Computed values

[r2SCAN+rVV10 with HSE06 band edges] indium nitride (11-20) [P6_3mc]/germanium dioxide (110) [P4_2/mnm] interface: valence offset (film less substrate) = 1.31 eV, conduction offset (film less substrate) = -1.76 eV
[r2SCAN+rVV10 with HSE06 band edges] strontium zirconate (110) [Pm-3m]/MgTe2O5(001) [Pbcn] interface: valence offset (film less substrate) = -1.94 eV, conduction offset (film less substrate) = -0.358 eV